DFT results

- TaPt2Ni (I4/mmm): r2SCAN room-temperature resistivity 10.1 μΩ-cm
- zinc-blende beryllium sulphide (F-43m): DD-RSH-CAM theoretical Eg (direct) 7.456 eV
- Cs2AgAs (Cmcm), +4.5% biaxial strain in the (001) plane, other dimensions held: PBEsol (remark: doubtful) average electronic part of the relative permittivity 7.049, zero-frequency electronic refractive index (directional average) 2.655
- GeNiTi (P-62m), fixed TiPdGe cell: r2SCAN density of electronic states g(E) within roughly 0.2 eV on either side of the Fermi level 0.619 states/eV per atom
- GaNb (Cmcm): PBEsol Fermi-surface average of vF 4.495 10⁵ m/s
- ZnSe (P42/mnm): PBEsol E − EZB 52.61 meV/atom
- AsNi2 (P4/nmm): PET-OMat-S (machine-learned potential) (remark: doubtful: the cell is unstable against strain in DFT) second-order elastic constant C11 190.2 GPa, second-order elastic constant C12 129.1 GPa, second-order elastic constant C13 129.7 GPa, second-order elastic constant C33 266.5 GPa, second-order elastic constant C44 -58.12 GPa
- Cl2HgSb2Te2 (C2/m): r2SCAN mean atomic volume 31.5 A^3/atom
- S3Se3Sn2Zr (P3m1), at 2 GPa: HSE06+D3(BJ) theoretical band-gap energy 1.01 eV
- O8TiW2 (C2/m), fixed ZrW2O8 cell: rVV10 theoretical band-gap energy 2.25 eV
- Ge2Ti2Y (I4/mmm): PBEsol (remark: doubtful) c-axis unscreened plasma energy 4.415 eV
- Sc3InN4 (Pmmm), +2.4% biaxial strain in the (010) plane: r2SCAN (remark: without LO-TO splitting) highest optical phonon frequency at Γ 575 cm^-1
- GaB3N2P2 (Imm2): r²SCAN+D3(BJ) formation energy -0.17 eV/atom
- N6Nb5Ta (R32): OFR2 mean atomic volume 10.8 A^3/atom
- Pb7Sn3 (C2/m), +2% (001) biaxial strain: MS-B86bl theoretical band-gap energy 0.00 eV
- Au2Rb2S4Th (C2/m): r²SCAN+SOC mean atomic volume 27.0 A^3/atom
- Ag3CoZn4 (P4/mmm): SevenNet-l3i5 (machine-learned potential) second-order elastic constant C44 15.66 GPa, Voigt-Reuss-Hill Poisson ratio ν_VRH 0.427, isotropic aggregate VP 3.772 km/s, transverse sound velocity vt of the polycrystalline aggregate 1.350 km/s, θD from elastic constants 183.8 K
- GeHfO3 (P21/m): PBEsol GH 50.37 GPa, Young's modulus (Voigt–Reuss–Hill average) 128.3 GPa, Voigt-Reuss-Hill Poisson ratio ν_VRH 0.274, isotropic aggregate VP 4.663 km/s, transverse sound velocity vt of the polycrystalline aggregate 2.604 km/s
- Ca4FeN2NiPt2 (I4/mmm), +0.8% (001) biaxial strain: r2SCAN (remark: without LO-TO splitting) highest optical phonon frequency at Γ 840 cm^-1
- B3 zinc(II) oxide, uniaxial strain ∥ [001]: +1.5%: Tersoff (force field) E_strained − E_unstrained 0.983 meV/atom, uniaxial stress (+ tensile, − compressive) 1.901 GPa
- strontium iodide (R-3m): HSE06 theoretical Eg (direct) 4.926 eV
- Al2Ba3O9Zr (P-3m1): r2SCAN theoretical density 6.017 g/cc, mean nearest-neighbour (NN) spacing 2.125 angstrom, unit-cell edge length a 5.666 angstrom, lattice parameter c 6.960 angstrom, Ba–neighbour distance averaged over the 12 closest atoms 2.837 angstrom
- Cl2K4O (I4/mmm): PBEsol (remark: doubtful) average electronic part of the relative permittivity 2.571, zero-frequency electronic refractive index (directional average) 1.603
- AgFPbTe (P4/nmm), at 3 GPa: PBEsol lowest optical phonon frequency at Γ (imaginary shown as negative) 44.69 cm^-1, average electronic part of the relative permittivity 12.31, zero-frequency electronic refractive index (directional average) 3.508
- Ca3Cl3S2SeTl3 (Cm), uniaxial strain ∥ [100]: +1%: HSE06 theoretical Eg (direct) 3.541 eV
- Pt2ScZn (I4/mmm), uniaxial strain ∥ [100]: -1.5%: HSE06 lowest optical phonon frequency at Γ (imaginary shown as negative) 102.0 cm^-1
- AsBa2InO6 (Fm-3m): PBEsol bulk modulus B 148 GPa
- Ag4BC (P4/mmm): PET-OMat-S (machine-learned potential) (remark: without LO-TO splitting) highest optical phonon frequency at Γ 294 cm^-1
- Hf2PtSSe3Te2 (Cm): SevenNet-l3i5+D3(BJ) (machine-learned potential) lowest optical phonon frequency at Γ (imaginary shown as negative) 36.51 cm^-1
- scandium tantalate (C2/m): r2SCAN hole conductivity effective mass (directional harmonic mean) 6.934 m_e
- AgAu2In2Ni (C2), +2% (010) biaxial strain: PET-OMat-S (machine-learned potential) mean atomic volume 19.1 A^3/atom
- Lu3Ni2Rh (P4/mmm): r2SCAN density of electronic states g(E) within roughly 0.4 eV on either side of the Fermi level 0.565 states/eV per atom